First-principles data

At1 Ca1 H1 O1 (C2/m) by r²SCAN => hole mass (harmonic mean over directions) 0.730 m_e
AgC4N3 (Ima2), sheet, 1 layer by r2SCAN+D3(BJ) => hole mass (harmonic mean over directions) 1.160 m_e
Bi2 Ca1 O6 (P-31m) by HSE => hole mass (harmonic mean over directions) 3.860 m_e
CsRb3OBr2 (Immm) by r²SCAN (remark: doubtful) => hole mass (harmonic mean over directions) 0.942 m_e
Li1 Na1 O2 Zn1 (C2/m) by r²SCAN (remark: doubtful) => hole mass (harmonic mean over directions) 1.048 m_e
Lu1 O8 Sb2 Y1 (C2) by GGA-PBEsol => hole mass (harmonic mean over directions) 3.234 m_e, shear modulus (Hill average) 79.59 GPa, Young's modulus (Hill average) 204.2 GPa, highest zone-centre vibration of the computed cell 717.8 cm⁻¹, Poisson's ratio (Hill average) 0.282, longitudinal speed of sound in a polycrystal 6.013 km/s
As1 In6 P4 Sb1 (C222) by HSE => hole mass (harmonic mean over directions) 0.132 m_e
Br4 Ca1 Tl2 (C2/m) by r2SCAN+SOC => hole mass (harmonic mean over directions) 1.277 m_e
SnGeO3 (R-3), sheet, 1 layer by r²SCAN => hole mass (harmonic mean over directions) 1.338 m_e
ordered Si$_{0.75}$Ge$_{0.25}$S (C2) by r2SCAN+D3(BJ) => hole mass (harmonic mean over directions) 0.345 m_e
Mg1 Pb4 S4 Se1 (Imm2) by r²SCAN => hole mass (harmonic mean over directions) 0.239 m_e
ordered Mg$_{0.5}$Zn$_{0.5}$Al$_2$O$_4$ (Amm2) by PBEsol+D3(BJ) => hole mass (harmonic mean over directions) 1.957 m_e